formula; space group; functional; mixing energy relative to K2PtSe2 and K2PtS2 in the Immm structure [meV per atom]
PtK2SeS; C2/c; DFT (LDA); 7.894